Relaxed structures from a DFT study of the aqueous cleavage of the Zn-O bond of Zn(OH)(H2O)2-OGa(OH)2(H2O) (a cluster model of an oxide of In, Ga, Zn or Sn, such as IGZO or ITO) by acid hydrolysis with H3O⁺; 3 further explicit waters, hydrolysis

They can include metastable forms and fragments. Learned potentials proposed many of the starting structures.

The products' complex (1 Ga, 18 H, 11 O and 1 Zn atoms, charge +1, singlet), relaxed in B3LYP-D4 in a continuum of water:
31
pbc="F F F"
O -3.49 2.527 1.625
Ga -2.18 1.348 1.069
O -1.671 0.023 2.279
O -0.558 2.223 0.675
O -2.81 0.398 -0.412
Zn 0.794 -1.048 -0.759
O 0.321 0.907 -1.438
O 2.801 -0.307 -0.409
O 1.406 -3.096 -0.48
O 0.593 -0.921 1.329
O 1.302 -1.475 -2.82
O 1.926 1.486 1.492
O -1.219 -1.578 -1.051
H -3.18 3.086 2.352
H -2.386 -0.611 2.442
H -0.01 1.477 -0.681
H 1.039 1.876 1.272
H -0.682 3.173 0.535
H 3.193 0.065 -1.214
H 2.709 0.451 0.216
H 1.006 -3.732 -1.096
H 1.193 -3.428 0.407
H -0.406 0.891 -2.08
H 1.162 -0.187 1.649
H -0.318 -0.667 1.668
H 2.098 -2.018 -2.937
H 1.457 -0.678 -3.352
H -1.851 -0.823 -0.816
H 2.294 2.011 2.218
H -1.5 -2.337 -0.519
H -3.034 0.965 -1.165
